| Compound | Space group | Case | Method | Remark | Result |
|---|---|---|---|---|---|
| In3Ga2Al3As8 | P222 | - | LDA | - | theoretical max. energy gap near EF 0.332 eV; theoretical E_LUMO − E_HOMO 0.332 eV |
| K2CuO2 | - | (110) thin film, about 11 Å thick (on the ordered crystal's own axes), with Co for the outermost Cu | PBEsol | doubtful | DOS within ~0.2 eV of EF 0.805 states/eV per atom |
| RbSnCl3 | R-3 | Tl_Sn defect, 25% Tl | DD-r2SCANH | doubtful | theoretical max. energy gap near EF 2.585 eV |
| Ba5SrS3I6 | Cm | - | vdW-DF-cx | doubtful: it includes the strain energy of another functional's geometry | ΔH_mix relative to Sr2SI2 (R-3m) and Ba2SI2 (R-3m) 3.226 meV/atom |
| Y4BiTe3 | I4/mmm | (100) facet, 9.2 Å film | r²SCAN | - | average nearest-neighbour interatomic distance 3.005 Å; slab thickness d between the centres of the outermost atoms 6.783 Å; separation of the closest pair of atoms 2.899 Å |
| NbAu2Zn3 | P4/mmm | - | MACE-MPA-0 (machine-learned potential) | - | ΔHf -0.2 eV/atom |
| AuAgIn | P4/nmm | - | PBEsol | - | ΔHf -0.1 eV/atom |
| Ga2Sn2Bi | P4/mbm | (100) facet, 4.3 Å film | r²SCAN | - | WF 4.3 eV |
| Co3Si | Cmcm | (010) surface, 7.3 Å film | PBEsol | - | E_surf 3.0 J/m2 |
| In3GaAl2As6 | Cm | V_As^{0} defect (next to 2 Ga and 2 In), 36-atom cell, from the pure elements | LDA | doubtful: it includes the strain energy of another functional's geometry | formation enthalpy 2.9 eV |
| Al2BiSbO8 | Cmmm | (010) facet, 9.8 Å film | TASK | - | electron affinity 6.4 eV |
| Hf2CuIn | I4/mmm | - | PET-OMat-S (machine-learned potential) | without LO-TO splitting | highest optical phonon frequency at Γ 173 cm^-1 |